Formula; Case; Functional; H–O distance of the forming or breaking bond in the activated complex [Å]; C–Cu distance of the forming or breaking bond in the activated complex [Å]; C–H distance of the forming or breaking bond in the activated complex [Å]; O–Cu distance of the forming or breaking bond in the activated complex [Å]
native copper oxide modeled as Cu2O(100) with 5.6 bridging OH nm⁻²; "reaction Ru(EtCp)2 → C14H17Ru* + H* (by C-H scission, and then H2O leaves to the gas; Ru(EtCp)2 = bis(ethylcyclopentadienyl)ruthenium) at a full inhibitor layer of acetylacetone (enol) (bound by Hacac + OH* → C5H7O2* + H2O; 2.8 per nm²), less one molecule per cell,, 1.43 nm² cell"; r2SCAN+rVV10; 1.33; 1.94; 1.35; 2.65